crystal & case & method & remark & result \\
\hline
three-pulse thermal ALD process for Al3Ta with TaF5 first, AlCl3 second and H2 third on Al-terminated Al3Ta(110) & doses: 10 Pa for 2 s then 100 Pa for 10 s then 100 Pa for 10 s, with 5 s purges & a mean-field microkinetic model on rev-vdW-DF2 (worse than guessing on published processes) & this model missed its lab check; saturation is unsure, as dense layers rebuild the surface; no growth of Al3Ta; that may be false, as this functional puts deposition too far uphill & net Al deposition per ALD cycle at 200 °C 0.00 atoms/nm²; net Ta deposition per ALD cycle at 200 °C 0.00 atoms/nm²; net Al deposition per ALD cycle at 300 °C 0.00 atoms/nm²; net Ta deposition per ALD cycle at 300 °C 0.0069 atoms/nm²; net Al deposition per ALD cycle at 400 °C 0.00 atoms/nm²; net Ta deposition per ALD cycle at 400 °C 0.075 atoms/nm² \\
thermal ALD of Al3Ti on Al-terminated Al3Ti(110) from Ti(CH3)2Cp2, then Al(CH3)3 & doses: 10 Pa for 2 s then 100 Pa for 10 s, with 5 s purges & a mean-field microkinetic model on r2SCAN+rVV10//rev-vdW-DF2 (worse than guessing on published processes) & this model missed its lab check; the model has no sink for the precursor's carbon, so any that stays limits growth; saturation is unsure, as dense layers rebuild the surface; no growth of Al3Ti, with solid C favoured; that may be false, as this functional puts deposition too far uphill; not yet steady & net Al deposition per ALD cycle at 200 °C 0.00 atoms/nm²; net Ti deposition per ALD cycle at 200 °C 0.00 atoms/nm² \\
thermal ALD of TiAl on Al-terminated γ-TiAl(110) from Ti(N(CH3)2)4, then AlH3(N(CH3)3) & doses: 10 Pa for 2 s then 100 Pa for 10 s, with 5 s purges & a mean-field microkinetic model on RPBE//rev-vdW-DF2 (worse than guessing on published processes) & this model missed its lab check; the model has no sink for the precursor's carbon, so any that stays limits growth; some by-products' volatility is assumed; saturation is unsure, as dense layers rebuild the surface; no growth of TiAl; that may be false, as this functional puts deposition too far uphill; not yet steady & net Al deposition per ALD cycle at 200 °C 0.12 atoms/nm²; net Ti deposition per ALD cycle at 200 °C 0.00 atoms/nm² \\
thermal ALD of CoAl on Al/Co-terminated CoAl(110) from Co(iPr-amd)2, then Al(C2H5)3 & doses: 10 Pa for 2 s then 100 Pa for 10 s, with 5 s purges, iPr-amd: N,N'-diisopropylacetamidinate & a mean-field microkinetic model on RPBE//rev-vdW-DF2 (worse than guessing on published processes) & this model missed its lab check; the precursor already loosens a ligand as it lands; the model has no sink for the precursor's carbon, so any that stays limits growth; the precursor may be bound too weakly, as this method favours another spin; no growth of CoAl, with solid C favoured; that may be false, as this functional puts deposition too far uphill; not yet steady & net Al deposition per ALD cycle at 300 °C 0.093 atoms/nm²; net Co deposition per ALD cycle at 300 °C 0.00 atoms/nm² \\
thermal ALD of IrAl on Al/Ir-terminated IrAl(110) from Ir(Me-amd)(CO)2, then Al(CH3)2Cl, then H2 & doses: 10 Pa for 2 s then 100 Pa for 10 s then 100 Pa for 10 s, with 5 s purges, Me-amd: N,N'-dimethylacetamidinate & a mean-field microkinetic model on RPBE//rev-vdW-DF2 (worse than guessing on published processes) & this model missed its lab check; growth from the precursor alone may be false; the precursor already loosens a ligand as it lands; the model has no sink for the precursor's carbon, so any that stays limits growth; no growth of IrAl, with solid C favoured; that may be false, as this functional puts deposition too far uphill; not yet steady & net Al deposition per ALD cycle at 100 °C 0.00 atoms/nm²; net Ir deposition per ALD cycle at 100 °C 0.023 atoms/nm² \\
thermal ALD of CuAl2 on Al-terminated θ-CuAl2(001) from [CuCl]3, then AlH(CH3)2 & doses: 10 Pa for 2 s then 100 Pa for 10 s, with 5 s purges & a mean-field microkinetic model on RPBE//rev-vdW-DF2 (worse than guessing on published processes) & this model missed its lab check; growth from the precursor alone may be false; saturation is unsure, as dense layers rebuild the surface; the cycles deposit an excess of the co-reactant's metal, off the film's composition, with solid C favoured; the amount may depend on the film's assumed reach; the co-reactant alone keeps depositing its own metal & net Al deposition per ALD cycle at 400 °C 1700 atoms/nm²; net Cu deposition per ALD cycle at 400 °C 16 atoms/nm² \\
thermal ALD of RuAl on Al-terminated RuAl(100) from Ru(tmm)(CO)3, then Al(N(CH3)2)3, then H2 & doses: 10 Pa for 2 s then 100 Pa for 10 s then 100 Pa for 10 s, with 5 s purges, tmm: trimethylenemethane & a mean-field microkinetic model on optB88-vdW//rev-vdW-DF2 (worse than guessing on published processes) & this model missed its lab check; growth from the precursor alone may be false; the model has no sink for the precursor's carbon, so any that stays limits growth; no growth of RuAl, with solid C favoured; that may be false, as this functional puts deposition too far uphill; the co-reactant alone keeps depositing its own metal; not yet steady & net Al deposition per ALD cycle at 300 °C 0.088 atoms/nm²; net Ru deposition per ALD cycle at 300 °C 0.066 atoms/nm² \\
Ni(iPr-dad)2/purge/AlCl3/purge/H2/purge cycle for thermal NiAl ALD on the Al/Ni-terminated NiAl(110) substrate & doses: 10 Pa for 2 s then 100 Pa for 10 s then 100 Pa for 10 s, with 5 s purges, iPr-dad: 1,4-diisopropyl-1,4-diazabutadiene & a mean-field microkinetic model on optB88-vdW//rev-vdW-DF2 (worse than guessing on published processes) & this model missed its lab check; the model has no sink for the precursor's carbon, so any that stays limits growth; no growth of NiAl, with solid AlN favoured; that may be false, as this functional puts deposition too far uphill & net Al deposition per ALD cycle at 200 °C 0.00 atoms/nm²; net Ni deposition per ALD cycle at 200 °C 0.00 atoms/nm² \\